Computed values

With r2SCAN, we obtain for In4AlGa5As8Bi2 [C2] a cell parameter a of 5.976 angstrom, a b-axis lattice constant of 30.02 angstrom, a lattice parameter c of 5.974 angstrom, a calculated density of 5.740 g/cm³, a mean nearest-neighbour (NN) spacing of 2.546 angstrom and a conventional unit cell angle β of 90.04 deg.
Calculations on the cesium tantalum niobium nitride Cs4TaNb3N8 [P-4] with SevenNet-l3i5 (machine-learned potential) yield a lowest zone-center optical phonon frequency (negative if imaginary) of -29.75 1/cm.